DFT results

Formula; Space group; System; Theory; Remark; Result
GeSi15; Cm, #8; neutral Si vacancy (V(Si)) (site 12 of 15), periodic cell with 48 atoms; PBEsol; doubtful: the moment doesn't fit the electron count, so bands are partly filled on this k-mesh; "net spin moment of the cell 0.750 μB; largest spin moment on one atom 0.114 μB"
yttrium monoaluminate; R32, #155; substitutional N impurity at the O site (N(O)) (next to 2 Al and 2 Y), doped with 16.7% nitrogen; TASK; -; "net spin moment of the cell 1 μB; largest spin moment on one atom 0.303 μB"
scandium orthoaluminate; R3, #146; substitutional Mn impurity at the Sc site (Mn(Sc)) (site 2 of 2), substituted fraction x = 1/8; WC; -; "net spin moment of the cell 4 μB; largest spin moment on one atom 3.494 μB"
Cd3Mg2O6Zn; Cm, #8; substitutional Ni impurity at the Cd site (Ni(Cd)) (site 2 of 3), substituted fraction x = 1/6; LDA; -; "net spin moment of the cell 2.041 μB; largest spin moment on one atom 1.475 μB"
CdI2-type magnesium diiodide; P-3m1, #164; neutral Mg on the I site (Mg(I)), periodic cell with 27 atoms; r2SCAN; doubtful; net spin moment of the cell 0.999 μB
GaIn6P7; R3m; neutral P vacancy (site 1 of 7), 42-atom cell; r2SCANh; doubtful; net spin moment of the cell 1 μB
AlAsGa2P2; P3m1, #156; substitutional Sn impurity at the P site (Sn(P)) (next to 1 Al and 3 Ga), doped with 25% tin; WC; doubtful; "net spin moment of the cell 0.306 μB; largest spin moment on one atom 0.074 μB"
α-gallium(III) fluoride; -; substitutional vanadium impurity at the Ga site, substituted fraction x = 1/8; PBE; -; "net spin moment of the cell 2 μB; largest spin moment on one atom 1.803 μB"
Al2PAs; R3m; Pb substituting for Al (next to 1 As and 3 P), under -1.2% of biaxial strain in the (0001) plane ({111} on the underlying cubic axes), 1 in 14; mBJ; -; "net spin moment of the cell 1 μB; largest spin moment on one atom 0.125 μB"
InAl5N6; Cm; neutral N vacancy (site 3 of 6), 36-atom cell; mBJ; -; "net spin moment of the cell 1 μB; largest spin moment on one atom 0.093 μB"
AsCa2Cl; P3m1, #156; substitutional Cu impurity at the Ca site (Cu(Ca)) (6-fold site), +1.5% biaxial strain in the (0001) plane (indexed on the ordered cell), 1 in 18; PBE; doubtful; net spin moment of the cell 1 μB
YSc4N5; I4/m; neutral Y vacancy, 40-atom cell; WC; doubtful; "net spin moment of the cell 0.086 μB; largest spin moment on one atom 0.022 μB"